First-principles data

crystal	symmetry	theory	modulus of rigidity (Hill average) [GPa]	Hill Young's modulus EH [GPa]	elastic modulus C11 [GPa]	elastic modulus C12 [GPa]	elastic modulus C44 [GPa]	Poisson's ratio (Voigt–Reuss–Hill average)
PbNbF6	Fm-3m	r²SCAN	13.94	38.52	132.5	15.23	1.99	0.382